First-principles data

| Formula | Space group | Method | Crystallographic density D<sub>x</sub> [g/cc] | Nearest-neighbor distance averaged over all atoms [Å] | Unit-cell parameter a [Å] | Lattice parameter b [Å] | Unit-cell edge length c [Å] | Average of the 6 shortest interatomic distances from the Sc site [Å] | lab value |
|---|---|---|---|---|---|---|---|---|---|
| orthorhombic LaScO<sub>3</sub> (lanthanum scandium oxide) | Imma | DFT (r2SCAN) | 5.758 | 2.148 | 5.721 | 8.138 | 5.745 | 2.101 | LaScO3 (perovskite, Pnma): density = 5.786 g/cm³ (from unit-cell volume) |